DFT results

With HSE06 hybrid DFT, we obtain for BaMnSiSe4 (space group P21/m) a theoretical lowest direct bandgap of 2.49 eV. With r2SCAN meta-GGA, we obtain for Y3PtAl3Ge2 (space group P-62m) a reflectivity (450 nm) of 52 %, a reflectivity (550 nm) of 50 %, a reflectivity (633 nm) of 51 % and a reflectivity (650 nm) of 51 %. Calculations on In2NpCl6 (space group P42/mnm) with r2SCAN+rVV10 yield a volume per atom of 34.7 Å³ per atom. With r2SCAN meta-GGA, we obtain for PbYCuS3 (space group Pnma) an E_above_hull of 0.0 meV atom⁻¹, an E_coh of 4.59 eV per atom, a ρ of 5.79 g/cm³ and a formation energy E_f calculated with spin–orbit coupling (SOC) of -1.262 eV per atom. When PbYCuS3 (orthorhombic) is measured, the density is 5.818 g/cm³ (calculated from lattice parameters, X-ray diffraction). Calculations on Rb2Cr2TiTe6 (space group C2/m) with r2SCAN+rVV10 yield a volume per atom of 32.4 Å³ per atom. Calculations on Cu2GeTe3 (space group Cc) with r2SCAN+rVV10 yield an electronic density of states N(E_F) with SO coupling of 0.08 per eV per atom. With r2SCAN meta-GGA, we obtain for Ac3BiSn4O14 (space group R-3m) a VB1–VB2 splitting of 0.13 eV. With r2SCAN+rVV10, we obtain for Rb2TaCl6 (space group I4/mmm) an electron density-of-states effective mass of 2.8 m₀, an effective density of states in the conduction band at 300 K of 1.2e+20 per cm³, a gap to the next-higher conduction band in the same spin channel of 0.05 eV, an effective mass of a hole (m*_h) of 43 m₀, a density of states effective mass of holes of 14 m₀ and a N_V (300 K) of 1.3e+21 per cm³. Calculations on K3MnRh3S8 (space group R-3m) with r2SCAN meta-GGA yield an electron effective mass in the ab plane of 0.75 m₀ and an electron effective mass m_e* along the c direction of 2.1 m₀. Calculations on C15H11NO4 (space group P-1) with r2SCAN+rVV10 yield an average volume of carbon atoms by Bader partitioning of 9.6 Å³, an average volume of hydrogen atoms by Bader partitioning of 5.7 Å³, an average volume of oxygen atoms by Bader partitioning of 16.2 Å³ and an average volume of nitrogen atoms by Bader partitioning of 10.7 Å³. Calculations on Fe6RhPt (space group P4/mmm) with r2SCAN meta-GGA yield a net magnetic moment μ of 2.38 μ_B/atom. With r2SCAN shifted to the HSE06 gap, we obtain for beta-LaS2 a n_∞ of 2.70, an electronic contribution to the dielectric constant of 7.27, a refractive index at a wavelength of 589 nm of 2.93, a long-wavelength Δn of 0.239, a Δn at 589 nm of 0.373 and a threshold energy for direct absorption of 1 per micrometer of 2.81 eV.